initially bare Cu(111), then modified (added N: 1.5 per nm²), recoil ejection of N from the surface, kick along the outward normal to the N atom, which has 3 N-Cu bonds to the surface and is outermost, 0.66 nm² cell at 0 K
functional: r2SCAN molecular dynamics
remark: this method missed its lab check on differences between elements' cohesive energies; from the kinematics of one elastic head-on hit from behind, so not a sputtering threshold
E_min for He ions to deliver the threshold recoil: 5.33 eV
E_min for Ne ions to deliver the threshold recoil: 3.81 eV
E_min for Ar ions to deliver the threshold recoil: 4.80 eV
E_min for Kr ions to deliver the threshold recoil: 7.51 eV
E_min for Xe ions to deliver the threshold recoil: 10.6 eV
electron energy at which the maximum energy transfer T_max equals the threshold recoil energy: 23.0 keV

Si–O bond cleavage in Si(OH)₃-OSi(OH)₂F (a cluster model of SiO₂) by HF in aqueous solution, microsolvated by 3 extra waters, 1 mol/L etchant, associative route
functional: ωB97M-V/SMD//B3LYP-D4
remark: this method missed its lab check
ΔG‡ component at 25 °C from the electronic energy in vacuum: 15.6 kJ mol⁻¹
continuum solvation contribution to the Gibbs energy of activation at 25 °C: -41.4 kJ mol⁻¹
ZPE contribution to ΔG‡ at 25 °C: 13.7 kJ mol⁻¹
thermal contribution to the activation enthalpy (excluding zero-point energy) at 25 °C: -5.1 kJ mol⁻¹
entropy term (-TΔS) of the free energy barrier at 25 °C: 63.8 kJ mol⁻¹

Co on Mo's site beside O on S's site in free-standing monolayer 2H-MoS2
functional: HSE06 hybrid DFT
equilibrium charge state at midgap: 0.00 e
maximum stable defect charge q_max: 1 e
stable charge state, min.: -1 e

interstitial C near the interface of SiO₂ with the polar 4H-SiC faces, (0001) and (000-1), 2.1 Å into the amorphous SiO2 from interface 1, the Si face, (0001), of 4H-SiC against SiO2, bonded to 1 O at charge +2, bonded to 1 H + 1 O + 1 Si at charge -1
functional: TASK
remark: one site in one model; shallow levels aren't counted; its rebonding leaves an atom further out short of a bond; the defect moves or rebonds away from this site; its depth differs with its charge
stable charge q for a Fermi energy at the 4H-SiC conduction-band edge: 0.00 e

w-ZnO with 4.17% Ga and 2.08% compensating vacancies on the cation sublattice, cell relaxed to zero stress, single Zn₄₅Ga₂O₄₈ SQS, all units switched together via the layered hexagonal phase
functional: r2SCAN meta-GGA
remark: not checked against measurements
polarization reversal barrier: 103.8 meV per formula unit
ΔE between final and initial polarization states, E_final − E_initial, with dopants kept on their original sites: 0.5 meV per formula unit

aluminum nitride (AlN), nearest-neighbor B_Al–Hᵢ pair, charge 0, spin 1/2, about Cs symmetry, nucleus: Al with 4 N at 1.89 to 1.96 Å, 3.28 Å from the atom with the most spin
functional: PBEsol on HSE06 geometries
remark: this charge is never the stable one
²⁷Al nuclear quadrupole coupling constant (NQCC): -3.25 MHz
spin-up minus spin-down electron count in the atom's Voronoi cell: 0.021 electrons

gaseous Zr2(C6H15NSi)2(NMe2)4 in the saturated vapor over solid Zr2(C6H15NSi)2(NMe2)4 (C6H15NSi has SMILES CC[Si]([N-2])(CC)CC), molecular crystal, space group P21/c, 2 formula units per primitive cell, hypothetical packing copied from the Ti analogue
functional: r2SCAN+rVV10//rev-vdW-DF2
remark: the same calculation in rev-vdW-DF2 missed its lab check on differences between like compounds; melting and decomposition are ignored
mole fraction in the saturated vapor at a total pressure of 1 Torr: 1

initially bare Ru(10-10), after adsorbing 8.7 F per nm², removal of one surface atom as RuF4(g), 0.92 nm² cell
functional: RPBE//r2SCAN+rVV10
remark: not checked against measurements; an upper bound; its electronic state is in doubt; r2SCAN+rVV10's magnetism here may be an artefact
ΔE_removal at the most favorable site found, with any ligands drawn from the surface: 4.89 eV

amorphous In-Ga-Zn oxide (In:Ga:Zn = 1:4:1), 19 non-hydroxyl O atoms (those within 4 Å of the defect) at an O vacancy holding two H (charge +2; as one H on metal and a hydroxyl; the missing O was bonded to 3 Ga and 1 Zn; nearest metals Ga at 1.8 Å, Ga at 2.0 Å, Ga at 2.4 Å, Zn at 2.7 Å and Ga at 3.5 Å)
functional: r2SCAN meta-GGA
remark: not checked against measurements; a learned potential made the glass; without the cell's charged background, about 0.2 eV higher per unit of positive charge
average defect-induced change in the initial-state O 1s binding energy of the same atoms: 0.20 eV

Si-O bond-breaking step in wet etching of Zr silicate by aqueous OH⁻ (cluster model SiF₃-OZr(OH)₃), microsolvated by 3 extra waters, 1 mol/L etchant, associative route
functional: LC-ωPBE-D3(BJ)/SMD//B3LYP-D4
remark: this method missed its lab check; includes the metal's uptake of water; the metal may hold too few waters; forms with a further bridge, which can be much lower, were left out
ΔG(separated reactants → reactant complex) at 25 °C: -68.0 kJ mol⁻¹
free energy of TS1 (Si–O formation with H transfer) relative to the isolated reactants at 25 °C: -45.3 kJ mol⁻¹
G_rel of the 1st intermediate (adduct, T = 25 °C, referenced to separated reactants): -91.1 kJ mol⁻¹
ΔG(separated reactants → TS2) at 25 °C with 2 H transfers in TS2: -52.1 kJ mol⁻¹
ΔG of the second intermediate vs. separated reactants (adduct, 25 °C): -68.9 kJ mol⁻¹
Gibbs free energy of TS3 (Si–O bond formation with H transfer) relative to the separated reactants at 25 °C: -47.9 kJ mol⁻¹

α-quartz SiO2 [P3221], Ge on Si's site next to S on O's site, charge +1, spin 1/2, about C1 symmetry, nucleus: S with 1 Si at 2.18 Å and 1 Ge at 2.25 Å, part of the defect and with the most spin
functional: DD-PBE0 on HSE06 geometries
e²Qq/h of ³³S: -32.8 MHz
spin-up minus spin-down electron count in the atom's Voronoi cell: 0.872 electrons

clean rutile TiO₂ (110) surface, ordered monolayer of the carboxylic acid C12H25NO2 (R-COOH → RCOO* + H*, R = 11-aminoundecyl, H* on a surface anion), areal density 2.61 nm⁻², 1-molecule supercell
functional: optB88-vdW on rev-vdW-DF2 geometries
remark: this kind of calculation missed its lab check; sensitive to the slab's thickness; such changes were mostly too negative
change in work function after coating, taken as the vacuum-level step with band bending neglected: -1.98 eV

gaseous Mo(MeCp)(CO), name: carbonyl(methylcyclopentadienyl)molybdenum
functional: B2GP-PLYP-D3(BJ)//ωB97X-D3(BJ)
remark: this method's mean absolute error is over its lab check's limit; a ground state's spin is unsure; spin-contaminated; an electronic state is unsure
EA_adiab: 0.65 eV

reaction MoCp2Cl2* + BH2* → MoCp2Cl* + BH2Cl* on Mo(110)
functional: harmonic transition-state theory on optB88-vdW//rev-vdW-DF2
remark: the same calculation in rev-vdW-DF2 missed its lab check on barriers; further bonds break past the saddle
log10 k_fwd (s⁻¹ per site, unit coverages) at 200 °C: 1.2
log10 k_fwd (s⁻¹ per site, unit coverages) at 300 °C: 3.1
log10 k_fwd (s⁻¹ per site, unit coverages) at 400 °C: 4.5

Ti-for-Si substitution at the Σ5 (210)[001] STGB of fluorite NiSi₂, 1.30 nm² per solute atom
functional: r2SCAN meta-GGA
remark: not checked against measurements; the solute relaxes over 1 Å off that site
minimum segregation energy over all sites, relative to a substitutional site in bulk NiSi₂ (negative if bound): -0.72 eV

aqueous cleavage of the Si-Si bond of SiH(OH)-Si on an edge of a ten-atom cage cut from silicon and capped with H, as on a (100) face (a cluster model of silicon) by acid hydrolysis with H3O⁺, 1 M etchant, +3 explicit H2O, direct reaction, no adduct formed
functional: ωB97M-V/SMD//B3LYP-D4
remark: this method missed its lab check; probably too high, as the hydronium must stay beside the bond
ΔG(separated reactants → reactant complex) at 25 °C: 29.4 kJ mol⁻¹
ΔG‡ relative to separated reactants at 25 °C (TS1: Si–O forming, Si–Si breaking, H transfer): 132.4 kJ mol⁻¹
relative Gibbs energy ΔG of the intermediate (bond cleaved, incoming group bound to the central atom, 25 °C, separated reactants as zero): 128.1 kJ mol⁻¹
G_rel of the product complex (25 °C, reference: infinitely separated reactants): -30.7 kJ mol⁻¹

N vacancy with added H near the interface of Si₃N₄ on the polar faces of Al₀.₂₅Ga₀.₇₅N, in the Al₀.₂₅Ga₀.₇₅N layer, 1.4 Å from its metal-polar (0001) boundary with Si₃N₄ (interface 1)
functional: HSE06 hybrid DFT
remark: one site in one model; this method missed its lab check
A_iso(69Ga) of the atom with the highest spin population, q = -1: 1886.4 MHz

Al(C₂H₅)₃Br* → Al(C₂H₅)₃* + Br* over the clean Al-terminated D023-ZrAl₃(110) surface
functional: harmonic transition-state theory on r2SCAN+rVV10//rev-vdW-DF2
remark: the same calculation in rev-vdW-DF2 missed its lab check on barriers
200 °C forward rate constant, log10(k/s⁻¹): 7.8
300 °C forward rate constant, log10(k/s⁻¹): 8.7
400 °C forward rate constant, log10(k/s⁻¹): 9.4
log10(k_rev/s⁻¹) at 300 °C, per site at unit coverages: 3.7

InAlP2 (P-4m2) with Se on 6.25% of the P sites (1.4×10²¹ cm⁻³), ordered alloy, periodic array of neutral dopants, at the undoped r2SCAN lattice, no spin-orbit coupling
functional: r2SCAN meta-GGA
remark: the same calculation in HSE06 missed its lab check
calculated doping-induced band gap change between the host-like band edges: 0.019 eV

(111) face of β-PbF₂, ligand transfer F* + Si(CH3)4 → CH3* + SiF(CH3)3, which hands CH3 to a top Pb atom (originally bonded to 7 F), surface unit cell of 1.35 nm²
functional: r2SCAN+rVV10
remark: this method missed its lab check on barriers; a lower path may exist; a surface atom is also pulled from its site; may include a rearrangement of the surface
reverse barrier from the adsorbed products: 1.14 eV

amorphous In-Zn oxide (In:Zn = 5:1), In atom (bonded to 5 O at 2.07 to 2.20 Å), defect-free, quenched sample 4
functional: r2SCAN with semicore states
remark: such values missed their lab check, which had only other elements; a learned potential made the glass
¹¹⁵In C_Q: -138 MHz

monoclinic ZrO₂(001) with a bridging hydroxyl coverage of 7.5 OH/nm², reaction O-H* + Ta(NMe2)5 → O-Ta(NMe2)4* + HNMe2 (first ligand exchange), surface cell area 1.07 nm²
functional: r2SCAN+rVV10
remark: this method missed its lab check on barriers; crowded by its periodic images
activation energy with respect to the adsorbed reactant: 0.16 eV
transition-state energy relative to the separated reactants: -1.02 eV
reverse barrier from the adsorbed products: 0.66 eV

amorphous InZnO_x (In/Zn = 1/1), O atom (bonded to 1 In and 3 Zn; 2.93 Å from the defect) at an O vacancy holding one H (charge -1; as H on metal; the missing O was bonded to 1 In and 2 Zn; nearest metals Zn at 1.8 Å, In at 2.4 Å, Zn at 2.4 Å, In at 3.4 Å and Zn at 3.7 Å)
functional: r2SCAN meta-GGA
remark: such values missed their lab check; a learned potential made the glass; it may ionize in a larger cell; metals trap two of the electrons, and in HSE06 such forms are almost never as stable as charge +1
electric quadrupole coupling constant C_Q of the O-17 nucleus: -1.85 MHz
EFG asymmetry parameter η: 0.30

In-Ga-Zn oxide (amorphous, 1:3:2 metal atomic ratio), O atom (bonded to 1 In and 2 Ga; to 1 In, 1 Ga and 1 Zn without the defect; 3.33 Å from the defect) at an O vacancy (charge +2; the missing O was bonded to 1 In, 2 Ga and 1 Zn; nearest metals In at 2.0 Å, Ga at 2.3 Å, Zn at 2.4 Å, Ga at 2.4 Å and In at 2.7 Å)
functional: LAK on r2SCAN geometries
remark: such values missed their lab check; a learned potential made the glass; includes a lasting rearrangement of the glass
electric quadrupole coupling constant C_Q of the O-17 nucleus: 3.74 MHz

the aqueous cleavage of the Si-Ge bond of SiH2(OH)-GeH3 (a cluster model of SiGe) by F⁻ with NH4⁺, 3 further explicit waters, etchant at 1 mol/L, its parts already together, associative path
functional: PBE0-D3(BJ)/SMD//B3LYP-D4
remark: this method missed its lab check
G_rel of the product complex (25 °C, reference: infinitely separated reactants): -51.0 kJ mol⁻¹

the transition state of the gas-phase ligand exchange SiHCl2CH3 + Al(CH3)3 → SiCl2(CH3)2 + AlH(CH3)2, singlet path
functional: ωB97X-D3(BJ)
r(Si–H) for the bond being broken: 1.61 angstrom
Mayer bond order of the scissile silicon–hydrogen bond: 0.50
r(Al–C) for the bond being broken: 2.11 angstrom
Mayer bond order of the scissile aluminum–carbon bond: 0.55
bond-forming Si···C distance: 2.16 angstrom
Si–C Mayer bond order (forming bond): 0.63

wurtzite GaN [P63mc], Fe on Ga's site next to S on N's site, charge +1, spin 5/2, about C3v symmetry, nucleus: Ga with 4 N at 1.93 to 1.96 Å, 2.92 Å from the atom with the most spin, mean of 3 alike
functional: PBEsol on HSE06 geometries
remark: the sign means little, as η is near 1
⁶⁹Ga quadrupole coupling constant: -9.85 MHz

β-Si₃N₄(0001) termination carrying 6.0 OH + 6.0 NH per nm², F atom (bonded to W; accepting 2 H bonds from O) of intact adsorbed WF6, coverage = 0.67/nm2
functional: r2SCAN ΔSCF on r2SCAN+rVV10 geometries
remark: its lab check passed, but had no case like this; the surface is metastable, as it has a lower form; a bond of the surface opens
EB(F 1s) (adsorbate-free surface E_vac = 0, calibrated to one experimental line): 690.31 eV

Ge(100)-(2×1):H (one H on each dimer atom) with 4.7 H per nm² replaced by Br, removal of one surface atom as GeBr4(g), surface unit cell of 1.28 nm²
functional: HSE06//r2SCAN+rVV10
remark: not checked against measurements; an upper bound
ΔE_removal at the most favorable site found, with any ligands drawn from the surface: 4.37 eV

product complex of the gas-phase ligand exchange Cu(acac)2 + Al(C2H5)3 → Cu(C2H5)(acac) + Al(C2H5)2(acac), doublet; acac: acetylacetonate
functional: PBE0-D3(BJ)//ωB97X-D3(BJ)
remark: not checked against measurements
relative enthalpy ΔH at 298 K (isolated reactants taken as zero): -145.2 kJ mol⁻¹

nickel interstitial in amorphous TiO₂, total charge +2, sample mean over the set of cells
functional: PBEsol on r2SCAN geometries
remark: not checked against measurements; a learned potential made the glass; a lower path may be missing; an electronic state is unsure
overall barrier to travel 10 Å from the most stable position: 1.79 eV

beta-gallium oxide, S_O center, O site with 3 Ga ligands, mean bond length 1.91 Å, net spin moment 0 μB when the charge is +2 and 1 μB when it is +1
functional: HSE06 hybrid DFT
remark: one charge is never the lowest (negative U)
(+/2+) CTL above the VBM: 2.07 eV
(+/2+) CTL below the CBM: 2.14 eV